First-principles data

Task: estimate the phonons alone in r2SCAN, at 300 K result for α-moly disilicide.
Answer: r2SCAN electron mean free path at 300 K, including any spin-orbit correction 42.1 nm and resistivity due to electron-phonon scattering at 300 K 14.59 micro-ohm cm
When MoSi2 (I4/mmm) is measured, the resistivity is 21.5 μΩ cm (C11b, 298 K).

Task: estimate the Boltzmann equation in r2SCAN result for chalcopyrite As₂BeSn in I4̄2d, #122.
Answer: off-diagonal fraction κOD/κL at 300 K (BTE, r2SCAN) 0.41 %, κL anisotropy (max/min) at 300 K from the r²SCAN phonon BTE 1.11, lowest directional κL at 300 K (r2SCAN, phonon BTE) 24.04 W/m-K, mean ratio of phonon line width to phonon frequency at 300 K (DFT-BTE, r2SCAN) 0.27 % and isotropic average of the lattice thermal conductivity tensor at 300 K (Boltzmann transport, r2SCAN meta-GGA) 25.80 W/m-K

Q: What does Boltzmann equation in the hybrid HSE06 give for Al₂GeMgN₄ in I4̄2m, #121 (temperature: 300)?
A: The mean phonon thermal conductivity at 300 K from Boltzmann transport with the HSE06 hybrid functional is 92.92 W/m-K, the lowest principal lattice thermal conductivity (LTC) at 300 K from an HSE06 phonon BTE calculation is 90.48 W/m-K, the κL anisotropy (max/min) at 300 K from the HSE06 phonon BTE is 1.04, the mode-averaged relative phonon linewidth ⟨Γ/ω⟩ (HSE06 + BTE, 300 K) is 0.26 % and the HSE06 BTE fraction of phonon thermal conductivity arising from intermode tunneling at 300 K is 0.24 %.

Task: estimate the r2SCAN+U result for O₄SnTi in Cmmm, #65.
Answer: magnetic moment 0.00 μ_B/atom

Task: estimate the DFT (r2SCAN) result for LiNi₂Si(110) surface in Fm3̄m, #225 (non-spin-polarized).
Answer: work function 4.03 eV

Q: What does DFT (r2SCAN) give for CoHg₂La₆ in Amm2, #38?
A: The magnetic moment is 0.00 μ_B/atom.

Task: estimate the r2SCAN's bands fitted to HSE06's (with spin-orbit coupling) result for SrSn2O3 in P21/c (temperature: 600, bands: hse06, carriers: holes, doping: 19).
Answer: Eg of the adopted band structure in HSE06 with spin-orbit interaction 2.46 eV

Task: estimate the r2SCAN+rVV10 with the gap of HSE06, with independent particles result for K2Ga3 in I4/mmm.
Answer: largest principal refractive index in the long-wavelength limit 3.99 and oscillator energy in the single-oscillator model of refractive index dispersion 2.3 eV

Q: What does Eliashberg theory (on r2SCAN's linear response, with PBEsol's spin-orbit correction) give for TaVW in P4/nmm, #129 (spin-orbit: if heavy)?
A: The r2SCAN superconducting coherence length in the clean limit, including any spin-orbit correction is 91 nm, the spread of the SC gap Δ(k) over the FS (r2SCAN, incl. any SOC correction) is 56 % and the λ × mean-squared phonon energy is 275.7 meV².

Q: What does MPB, on r2SCAN with the gap of HSE06 give for Ba₄ORbSb₃ in I4/mcm, #140?
A: The shortest wavelength with anomalous dispersion in a waveguide is 1030 nm.

Q: What does r2SCAN+rVV10 give for BrLa₅Te₄ in R3̄m, #166?
A: The modulus of rigidity is 23 GPa and the Young's modulus E is 61 GPa.

Task: estimate the AMSET without the carriers' screening of phonons (r2SCAN's bands fitted to HSE06's, with spin-orbit coupling) result for BeO₂Zn in I4̄2d, #122.
Answer: fraction of hole scattering due to polar phonons in the pure crystal at 900 K 97 %, ratio of the maximum p-type power factor along the best axis to the worst-axis power factor at the same carrier concentration (AMSET, 900 K) 1.3, p-type PF_max (AMSET, best axis, 900 K) 6.5 μW/(cm K²), electrical conductivity σ computed with AMSET for 10¹⁹ cm⁻³ hole doping at 900 K 1 S/cm and AMSET-calculated mobility at 900 K for a hole concentration of 10¹⁹ cm⁻³ 1 cm²/(V s)